Formula & Theory & Remark & Result \\
\hline
one N$_2$ molecule on free-standing single-layer 1H-WS$_2$ with two S atoms removed, one from each face, from the closest possible pair of sites & rev-vdW-DF2 on r²SCAN+rVV10 geometries & r2SCAN+rVV10 missed its lab check on the few such cases measured; the top is a crossing of two spin states, not a saddle; the spin crossing may be too high; the gas bonds to the opening on its way, and may stay there; the molecule splits and forms again on the way; the molecule can also react with the sheet; partly strain, at r2SCAN+rVV10's lattice constant & ΔE$_{TS}$ for permeation (vs. free gas) 0.93 eV; penetration barrier relative to the physisorption minimum 1.08 eV \\
one N$_2$ molecule on free-standing monolayer 1H-MoS$_2$ with a vacancy of one Mo and all its six S neighbours & rev-vdW-DF2 on r²SCAN+rVV10 geometries & r2SCAN+rVV10 missed its lab check on the few such cases measured; the empty opening is metastable; one such state, which may not be the lowest & energy relative to the free gas when chemisorbed -2.29 eV \\
lone N$_2$ molecule on free-standing graphene with a one-ring nanopore of six missing atoms & HSE06-D3(BJ) on r²SCAN+rVV10 geometries & r2SCAN+rVV10 missed its lab check on the few such cases measured; one such state, which may not be the lowest & energy relative to the free gas when chemisorbed -3.52 eV \\